Calculated properties

CoI2O6(001) surface in P21, #4, 9.3 Å thick film
functional: r²SCAN
net magnetic moment μ: 0.33 Bohr magnetons per atom

BaIrPdO6 in P312, (11-20) surface, 7.8 Å film
functional: HSE
net magnetic moment μ: 0.04 Bohr magnetons per atom

Co2Ag5Al in P4mm
functional: GGA-PBEsol
net magnetic moment μ: 0.22 Bohr magnetons per atom

MnFe2Ni in P4mm, #99
functional: r²SCAN
net magnetic moment μ: 2.25 Bohr magnetons per atom

FeNiSe4 in C2/m, sheet, 2 layers
functional: rMS-RPBEl
net magnetic moment μ: 0.24 Bohr magnetons per atom

TmPd2Sn in Fm-3m, #225
functional: OFR2
net magnetic moment μ: 0.38 Bohr magnetons per atom

Mn3Ni in I4/mmm, #139
functional: LDA
remark: doubtful
net magnetic moment μ: 0.22 Bohr magnetons per atom

NaFeGe2O6 in C2/c, #15
functional: r²SCAN
remark: not the ground state
net magnetic moment μ: 0.50 Bohr magnetons per atom

CsKMoOF5 in Imm2, #44
functional: GGA-PBEsol
net magnetic moment μ: 0.11 Bohr magnetons per atom

Co3Al4(10-11) surface in R-3m, #166, 3.4 Å thick film
functional: r²SCAN
net magnetic moment μ: 0.40 Bohr magnetons per atom

Mg2Sc2MnS6 in C2/m, #12
functional: optPBE-vdW
net magnetic moment μ: 0.45 Bohr magnetons per atom

Cr2AgS4 in C2/m, #12
functional: HSE12
net magnetic moment μ: 0.72 Bohr magnetons per atom

MnPdPtO6 in P312, #149
functional: rev-vdW-DF2
net magnetic moment μ: 0.33 Bohr magnetons per atom

TiPt2, thin film exposing the (010) face, approximately 8 Å thick, with Ag on the outermost Pt sites
functional: LDA
net magnetic moment μ: 0.09 Bohr magnetons per atom

Ni2Pd4AgBi in P4/mmm, #123
functional: GGA-PBEsol
net magnetic moment μ: 0.10 Bohr magnetons per atom

KPrO2(11-20) surface in R-3m, #166, 3.6 Å thick film
functional: GGA-PBEsol
net magnetic moment μ: 0.49 Bohr magnetons per atom

MnPd2O6 in P-31m, #162
functional: HSE12
net magnetic moment μ: 0.33 Bohr magnetons per atom

CuNb2O6(100) surface in P-1, #2, 3.6 Å thick film
functional: r²SCAN
remark: not the ground state
net magnetic moment μ: 0.11 Bohr magnetons per atom

Fe2SN3 in Pm, #6
functional: HSE
remark: doubtful: it relaxed to a cell whose proportions differ from the given one's by over 8%
net magnetic moment μ: 0.25 Bohr magnetons per atom

ReFeP(010) surface in Pnma, #62, 5.6 Å thick film
functional: r²SCAN
net magnetic moment μ: 0.58 Bohr magnetons per atom

SrMnZrN3 in P21/m
functional: GGA-PBEsol
net magnetic moment μ: 0.23 Bohr magnetons per atom

IrCo2 in P-6m2, (11-20) surface, 7.8 Å film
functional: HSE
remark: not the ground state; doubtful: the run may have ended in a false, metastable or unconverged electronic or spin state
net magnetic moment μ: 1.51 Bohr magnetons per atom

TiCo2Si, (110) film, about 8 Å thick, with Rh for the outermost Co
functional: SOGGA
remark: doubtful
net magnetic moment μ: 0.17 Bohr magnetons per atom

KMnCl3 in P4/mbm, #127
functional: SCAN+rVV10
remark: not the ground state
net magnetic moment μ: 1.00 Bohr magnetons per atom